[MACE-MPA-0 (machine-learned potential)] intermetallic DySc4 (#139): lowest optical-branch frequency at the BZ center (negative for an imaginary mode) = 79.28 cm⁻¹
[PBEsol] SrPtBi2 (Cmmm) (remark: doubtful): average vF = 4.906 10⁵ m/s
[r²SCAN] strontium scandate (#40), (010) plane strained biaxially by -0.5%: lowest optical-branch frequency at the BZ center (negative for an imaginary mode) = -57.33 cm⁻¹, mean electronic dielectric constant ε∞ = 3.272, direction-averaged n(0) = 1.809
[r²SCAN] CsCaCO3F (#187): heat of formation = -2.57 eV per atom